| crystal | case | method | remark | ⁶⁷Zn quadrupolar coupling constant C_Q [MHz] |
|---|---|---|---|---|
| amorphous oxide of Ga and Zn in the atomic ratio 1:2 | Zn atom (bonded to 4 O; 3.69 Å from the defect) at interstitial H (charge -1; as H on metal; nearest metals Ga at 1.5 Å, Ga at 2.6 Å, Zn at 2.9 Å, Zn at 3.0 Å and Ga at 3.1 Å) | LAK on r2SCAN geometries | such values missed their lab check; a learned potential made the glass; usually not the lowest form at this charge; includes a lasting rearrangement of the glass; the sign means little, as η is near 1 | -16.9 |
| amorphous In-Zn oxide (In:Zn = 1:3) | Zn atom (bonded to 4 O at 1.94 to 2.04 Å), defect-free, quenched sample 7 | LAK on r2SCAN geometries | such values missed their lab check; a learned potential made the glass | 18.2 |